When Ru(0001) surface under thermal ALD of Ru with Ru(CO)₅, HI and H₂ supplied in turn (doses: 10 Pa for 2 s then 100 Pa for 10 s then 100 Pa for 10 s, with 5 s purges) is calculated with a mean-field microkinetic model on r²SCAN+rVV10//rev-vdW-DF2 (worse than guessing on published processes) (remark: this model missed its lab check; the model has no sink for the precursor's carbon, so any that stays limits growth; unlimited, CVD-like growth from an endless supply of gas, with solid C favoured), the net growth per cycle (GPC) of Ru at 200 °C is 210 atoms/nm², the net growth per cycle (GPC) of Ru at 300 °C is 31000 atoms/nm² and the net growth per cycle (GPC) of Ru at 400 °C is 130000 atoms/nm².